At the HSE06 on r2SCAN geometries level, an O atom (bonded to 1 In and 2 Ga; 2.60 Å from the defect) at an O vacancy with one H 3.7 Å away (charge -1; as H on metal; the missing O was bonded to 1 In, 1 Ga and 1 Zn; the metals nearest to the vacant site are In at 2.2 Å, In at 2.6 Å, Ga at 3.3 Å, Zn at 3.6 Å and Ga at 3.8 Å) in a-In–Ga–Zn–O with cation ratio In:Ga:Zn = 2:1:1 (remark: such values missed their lab check; a learned potential made the glass; it may ionize in a larger cell; metals trap two of the electrons, and in HSE06 such forms are almost never as stable as charge +1; includes a lasting rearrangement of the glass) shows a C_Q(¹⁷O) of 4.91 MHz.